clean Ru(0001), reaction Hf(NEtMe)4 → C12H31HfN4* + H* (by C-H scission; Hf(NEtMe)4 = tetrakis(ethylmethylamido)hafnium) at a full inhibitor layer of butanal (bound by butanal → C4H7O* + ½ H2; 3.8 per nm²), less one molecule per cell,, 1.57 nm² supercell, gas pressure 10 Pa by transition-state theory on r2SCAN+rVV10 (remark: not checked against measurements; the inhibitors move aside, over an unknown barrier; with estimated vibrations) => Arrhenius activation energy referenced to the adsorbed state at 250 °C 0.71 eV, log₁₀ of the Arrhenius prefactor for the surface reaction starting from the adsorbed state, in s⁻¹, at 250 °C 9.7, log10(k/s⁻¹) from the adsorbed state at 250 °C 2.9, log10 of the backward rate constant (s⁻¹) at 250 °C 4.8, log10 of the reaction probability at 250 °C -6.9
shandite-type Pb2Pd3Se2, structure optimized with r2SCAN by r2SCAN => ρ₀λ product along a (constant mean free path approximation) 44.9 ×10⁻¹⁶ Ω m², ρλ along the c axis at constant λ 36.4 ×10⁻¹⁶ Ω m², ρ0λ from the directionally averaged conductivity in the constant-mean-free-path approximation 41.7 ×10⁻¹⁶ Ω m²
the aqueous oxidation of the Ge-Si bond of Ge(SiH3)2(OH)-SiH3 (a cluster model of SiGe) by peracetic acid, 3 further explicit waters, etchant at 1 mol/L, multistep oxidation by r2SCAN-D4/SMD//B3LYP-D4 (remark: this method missed its lab check; the vibrations don't confirm a saddle; ωB97M-V's barriers for Ge and SiGe are far above those from measured etch rates) => Gibbs free energy barrier at 25 °C (largest rise from the reactants or any preceding minimum) 66.7 kJ/mol, log₁₀(k_TST/s⁻¹) per bond (25 °C, [etchant] = 1 M) 1.1
gas-phase reaction Ru(CO)4 → Ru(CO)3 + CO by CCSD(T)//PBE0-D3(BJ) => bond dissociation energy at 298 K (as an enthalpy) 161.1 kJ/mol
ZnF2(110), ligand transfer F* + AlCl(CH3)2 → CH3* + AlFCl(CH3), which hands CH3 to a top Zn atom (originally bonded to 5 F), 1.65 nm² cell by rev-vdW-DF2//r2SCAN+rVV10 (remark: not checked against measurements) => adsorption energy of the reactant in the initial state, negative when bound -1.77 eV, net reaction energy including product desorption, relative to the separated reactants 0.13 eV, reaction energy from the separated reactants to the adsorbed products, before desorption -1.79 eV, energy of the desorbed gaseous product relative to its adsorbed state 1.92 eV, ΔE (separated reactants → separated products, most stable surface structure found) -0.20 eV
P on a Co site at the Σ5 (310)[001] symmetric tilt grain boundary of CaF2-type CoSi2, Co substitutional site, 1.3 Å off the boundary plane, 1 solute/0.89 nm² by r2SCAN (remark: not checked against measurements) => solute binding energy relative to a substitutional site in bulk CoSi2, negative if bound 0.22 eV
HfCp(NMe2)3 adsorbed on bare anatase TiO2(101), molecular adsorption, coverage 0.52 nm⁻² by r2SCAN+rVV10 (remark: not checked against measurements; the gap nearly closes, so it's sensitive to the cell and method) => adsorption energy (negative if bound) -1.59 eV
amorphous In-Ga-Zn-O (In:Ga:Zn = 4:1:1), Ga atom (neighbours O at 1.79, 1.82 and 1.87 Å; nearest metal Zn at 2.74 Å; 1.77 Å from the defect) with the most spin in its sphere at an O vacancy (charge +1; the missing O was bonded to 1 In, 1 Ga and 2 Zn; nearest metals Ga at 1.8 Å, In at 2.3 Å, Zn at 2.3 Å, Zn at 2.5 Å and Zn at 3.4 Å) by LAK on r2SCAN geometries (remark: a learned potential made the glass; it may ionize in a larger cell; this form is never the stable one in HSE06) => Ns↑ − Ns↓ in the atom's PAW sphere 0.082 electrons, on-site p spin magnetisation within the PAW radius 0.095 electrons, nd↑ − nd↓ in the atom's PAW sphere 0.005 electrons
fcc Au, vacancy–copper complex (VAu–CuAu), most stable configuration on the diffusion path by PBEsol (remark: a rival form or path lies close; this method missed its lab check) => lowest principal value of the force dipole tensor (positive when it dilates the crystal) -12.6 eV, middle principal value of the elastic dipole tensor Pij (positive = expands the crystal) -12.5 eV, maximum eigenvalue of the elastic dipole tensor Pij (positive = expansive) -12.5 eV
low-density amorphous structure of InGaZnO4 at 4.75 grams per cubic centimetre, Zn atom (neighbours O at 1.92, 1.96 and 1.98 Å; H at 1.62 Å; nearest metal Zn at 2.74 Å; 1.62 Å from the defect) at interstitial H (charge -1; as H on metal; nearest metals Zn at 1.6 Å, Zn at 1.7 Å, Ga at 3.7 Å, In at 3.8 Å and Zn at 3.9 Å) by r2SCAN (remark: such values missed their lab check; a learned potential made the glass; usually not the lowest form at this charge; includes a lasting rearrangement of the glass) => C_Q(⁶⁷Zn) -13.6 MHz, quadrupole asymmetry parameter η 0.54
gaseous SnMe(NMe2)2, name: bis(dimethylamido)(methyl)tin by ωB97M-V//ωB97X-D3(BJ) (remark: spin-contaminated) => N 2p character of the orbital vacated on vertical ionization 32 %, Sn 5p character of the orbital vacated on vertical ionization 31 %, Sn 5s character of the orbital vacated on vertical ionization 17 %, C 2p character of the orbital vacated on vertical ionization 8 %, H 1s character of the orbital vacated on vertical ionization 8 %, r.m.s. radius of the orbital that loses an electron on vertical ionisation 2.2 Å
amorphous SiO2 surface carrying 4.1 × 10¹⁴ OH/cm², gain peak (mostly the bend of OH bonded to Si) in the infrared difference spectrum (after less before, reacting groups only, field normal to the surface, 20 cm-1 line width) of the step O-H* + O-Hf(C5H5)(NMe2)2* → (O)2Hf(C5H5)(NMe2)* + HNMe2 (earlier: HfCp(NMe2)3 binds at O-H and loses NMe2 as HNMe2), simulation cell of 1.5 nm² by r2SCAN+rVV10 (remark: such values missed their lab check in r2SCAN+rVV10; one small patch, and a learned potential made the glass; the product may have lower forms) => ω_harm 1135 cm⁻¹